First-principles data

crystal, space group, theory, remark, magnetic moment per atom [μB/atom]
NaLaEuF6, P3, r²SCAN, the magnetic order is undecided, 0.8